pristine Ta(110), ordered monolayer of the thiol C6HF5S (R-SH → RS* + ½ H2, R = pentafluorophenyl), packing density 3.26 molecules/nm², 2 per supercell | rev-vdW-DF2 (remark: not checked against measurements) | bare-substrate work function: 5.01 eV
bare WC(0001), ending in W, ordered monolayer of the carboxylic acid C19H38O2 (R-COOH → RCOO* + ½ H2, R = octadecyl), packing density 4.55 molecules/nm², 1 per supercell | r²SCAN+rVV10 on rev-vdW-DF2 geometries (remark: not checked against measurements) | bare-substrate work function: 5.15 eV
pristine Cu(110), ordered monolayer of the thiol C12H26S (R-SH → RS* + ½ H2, R = dodecyl), packing density 4.46 molecules/nm², 2 per supercell | BEEF-vdW on rev-vdW-DF2 geometries (remark: not checked against measurements) | bare-substrate work function: 4.65 eV
pristine Ti(0001), ordered monolayer of the amine C8H19N (R-NH2 → RNH2*, R = octyl), packing density 4.49 molecules/nm², 1 per supercell | r²SCAN+rVV10 on rev-vdW-DF2 geometries (remark: not checked against measurements; r2SCAN+rVV10's magnetism here may be an artefact) | bare-substrate work function: 4.62 eV
bare Al(111), ordered monolayer of the thiol C6H6S (R-SH → RS* + ½ H2, R = phenyl), 3.63 molecules per nm², 1 per cell | BEEF-vdW on rev-vdW-DF2 geometries (remark: not checked against measurements) | bare-substrate work function: 4.29 eV
bare RuO2(110), ordered monolayer of C6H6O (R-OH → RO* + H*, R = phenyl, H* on a surface anion), 5.1 molecules per nm², 2 per cell | BEEF-vdW on rev-vdW-DF2 geometries (remark: not checked against measurements; r2SCAN+rVV10's magnetism here may be an artefact) | bare-substrate work function: 5.78 eV
pristine Ir(111), ordered monolayer of the sulfonic acid C12H26O3S (R-SO3H → RSO3* + ½ H2, R = dodecyl), packing density 5.24 molecules/nm², 1 per supercell | optB88-vdW on rev-vdW-DF2 geometries (remark: not checked against measurements; noisy by about 0.05 eV) | bare-substrate work function: 5.77 eV
bare Au(111), ordered monolayer of the amine C6H7N (R-NH2 → RNH2*, R = phenyl), 3.92 molecules per nm², 2 per cell | BEEF-vdW on rev-vdW-DF2 geometries (remark: not checked against measurements; without the herringbone reconstruction) | bare-substrate work function: 5.39 eV
pristine Co(0001), ordered monolayer of the phosphonic acid C10H6F17O3P (R-PO(OH)2 → RPO3H* + ½ H2, R = 1H,1H,2H,2H-perfluorodecyl), packing density 3.81 molecules/nm², 2 per supercell | optB88-vdW on rev-vdW-DF2 geometries (remark: not checked against measurements; noisy by about 0.05 eV) | bare-substrate work function: 5.24 eV
pristine Ni(111), ordered monolayer of the phosphonic acid C8H19O3P (R-PO(OH)2 → RPO3* + H2, R = octyl), packing density 3.85 molecules/nm², 1 per supercell | optB88-vdW on rev-vdW-DF2 geometries (remark: not checked against measurements; noisy by about 0.05 eV) | bare-substrate work function: 5.39 eV
pristine W(110), ordered monolayer of the carboxylic acid C13H23F3O2 (R-COOH → RCOO* + ½ H2, R = 12,12,12-trifluorododecyl), packing density 3.54 molecules/nm², 1 per supercell | BEEF-vdW on rev-vdW-DF2 geometries (remark: not checked against measurements) | bare-substrate work function: 5.06 eV
adsorbate-free θ-phase TaN(0001) with Ta as the top layer, ordered monolayer of the thiol C4H10S (R-SH → RS* + ½ H2, R = butyl), packing density 4.48 molecules/nm², 1 per supercell | rev-vdW-DF2 (remark: not checked against measurements) | bare-substrate work function: 5.30 eV